{"formula": "rhombohedral MgZnO2", "sg": "No. 166", "case": "+1.5% (0001) biaxial strain", "xc": "GGA-PBEsol", "strain normal to the (0001) plane [%]": -0.924}
{"formula": "rhombohedral SrHgO2", "sg": "No. 166", "case": "-0.75% (0001) biaxial strain", "xc": "r²SCAN", "strain normal to the (0001) plane [%]": 0.401}
{"formula": "A7 antimony", "case": "+1% (0001) biaxial strain", "xc": "GGA-PBEsol", "strain normal to the (0001) plane [%]": -1.012}
{"formula": "alpha-germanium telluride", "sg": "No. 160", "case": "-1.2% (0001) biaxial strain", "xc": "r²SCAN", "strain normal to the (0001) plane [%]": 1.480}